Sn at the [1-210](10-12) STGB in hcp Ru (tilt axis [1-210], boundary plane (10-12)), on the Ru site under the strongest compression, 1 solute/0.69 nm²; r²SCAN (remark: this method missed its lab check); energy of the segregated solute minus that of the solute on a substitutional site in bulk Ru: -0.12 eV